Simulation summary

formula, space group, case, functional, remark, result
TiWO5, Amm2, -0.75% biaxial strain in the (100) plane, GGA-PBE, -, distance from oxygen to the furthest atom in its first coordination sphere 2.018 Å; perpendicular strain ε⊥ along the (100) normal 0.092 %
SnGeSSe3, P3m1, -0.8% isotropic strain within the (0001) plane, GW (G0W0 from PBE), -, calculated VBM–CBM gap 0.59 eV
intermetallic RuCuAl2, Cmme, -, MACE-MPA-0 (machine-learned potential), -, average volume per atom 13.5 Å3/atom
intermetallic Ag2NiSn, Fm-3m, -, r²SCAN, -, density of states N(E) averaged over approximately EF ± 0.2 eV 0.465 states/eV per atom; mean magnitude of the group velocity on the Fermi surface 7.076 10⁵ m/s
rubidium calcium scandium nitride (RbCaScN2), P-4m2, -, GGA-PBE, -, heat of formation -0.60 eV/atom
Na2LiSbO4, P-6m2, -0.5% isotropic strain within the (0001) plane, GGA-PBEsol, -, perpendicular strain ε⊥ along the (0001) normal 0.422 %
cesium lithium cobalt fluoride (CsLiCoF4), P4/mmm, under 3 GPa, r²SCAN, -, net spin moment 0.00 μ_B/atom
PdSb, F-43m, -, GGA-PBE, doubtful: it includes the strain energy of another functional's geometry, total energy with respect to the P63/mmc structure 399.1 meV atom⁻¹
YAlN2, P3m1, on the lattice of InAlN2, LDA, -, calculated VBM–CBM gap 1.99 eV
WSnGe2O8, P2/m, -, GGA-PBE, -, density of states N(E) averaged over approximately EF ± 0.4 eV 0.198 states/eV per atom
In2GaPAs2, P3m1, -, PET-OMAD-S (machine-learned potential), -, C44 25.41 GPa
TaNb3N4, Pm, -, AM05, -, calculated VBM–CBM gap 0.00 eV